compound & symmetry & theory & result \\
\hline
MgAg$_{2}$Ga$_{6}$ & P2$_{1}$/c, #14 & r2SCAN meta-GGA & per-atom electron population of the occupied Ag(4d) states 9.7; DOS-weighted average of E − E$_{F}$ over occupied Ag 4d states -5.62 eV; per-atom electron population of the occupied Ga(4s) states 1.3; DOS-weighted average of E − E$_{F}$ over occupied Ga 4s states -5.87 eV; per-atom electron population of the occupied Ga(4p) states 2.1; DOS-weighted average of E − E$_{F}$ over occupied Ga 4p states -3.75 eV \\
Mg3PdBi & P21/m & r2SCAN meta-GGA & ratio of absorption cross-section to particle volume for a small sphere suspended in water at wavelengths of 400 to 700 nm 14 μm²/μm³; ratio of absorption cross-section to particle volume for a small sphere suspended in water at wavelengths of 700 to 1350 nm 5.2 μm²/μm³ \\
ScHfGa$_{6}$ & P4/mmm, #123 & r2SCAN meta-GGA & atomic volume 16.8 Å^3/atom \\
RbRhAs$_{2}$O$_{7}$ & P$\bar{1}$, #2 & r2SCAN meta-GGA & effective electron mass along a direction 5° from [010] 0.62 m0; electron effective mass along a direction 6° from the reciprocal axis c* 4.6 m0; effective mass of electrons at an angle of 14° to the crystallographic a axis 17 m0 \\
MoRu$_{6}$Al$_{5}$ & Immm, #71 & r2SCAN meta-GGA & average partial charge on molybdenum by Bader partitioning 0.90 e; average partial charge on ruthenium by Bader partitioning -1.85 e; average partial charge on aluminum by Bader partitioning 2.04 e \\
Ta$_{6}$Cr$_{5}$Al & Immm, #71 & r2SCAN meta-GGA & computed band gap including spin-orbit coupling 0.00 eV \\
Ba4Ru3O10 & Cmce & r2SCAN shifted to the HSE06 gap & computed E$_{onset}$ − E$_{g}$ 0.00 eV; E$_{onset}$ (direct absorption, α = 10/μm) 1.63 eV; direct absorption coefficient at 589 nm 45 per μm; η$_{max}$ of an ideal 0.5 μm thick solar cell (direct transitions only) 30.5 % \\
MnCo$_{2}$InC & P4/mmm, #123 & r2SCAN meta-GGA & Fermi-level DOS projected onto Mn 3d orbitals (per eV per Mn atom) 0.49; Fermi-level DOS projected onto Co 3d orbitals (per eV per Co atom) 0.53; Fermi-level DOS projected onto In 5s orbitals (per eV per In atom) 0.035; Fermi-level DOS projected onto In 5p orbitals (per eV per In atom) 0.13; Fermi-level DOS projected onto C 2p orbitals (per eV per C atom) 0.089 \\
LaMg$_{4}$Ag & P$\bar{6}$2m, #189 & r2SCAN meta-GGA & EFG V$_{zz}$ (La) -5.13 ×10²¹ V/m²; electric field gradient asymmetry η at the lanthanum nucleus 0.89; La NQCC (absolute value) 25.6 MHz; max. NQR freq. (La) 5.02 MHz \\
Sc4AuC2Sb & P-6m2 & r2SCAN meta-GGA & imaginary part of the interband dielectric function at 0.5 eV 36; imaginary part of the interband dielectric function at 0.75 eV 36; imaginary part of the interband dielectric function at 1 eV 17; imaginary part of the interband dielectric function at 1.25 eV 14; imaginary part of the interband dielectric function at 1.5 eV 8.5; imaginary part of the interband dielectric function at 2 eV 15 \\
Sc$_{2}$(HPO$_{3}$)$_{3}$ & P6$_{3}$/m, #176 & r2SCAN meta-GGA & H NQCC (absolute value) 0.122 MHz; max. NQR freq. (H) 0.091 MHz; EFG V$_{zz}$ (P) -2.29 ×10²¹ V/m²; electric field gradient asymmetry η at the phosphorus nucleus 0.50 \\
Au$_{8}$In$_{2}$Al & C2/m, #12 & r2SCAN meta-GGA & density of states at the Fermi level with spin-orbit coupling 0.30 per eV per atom \\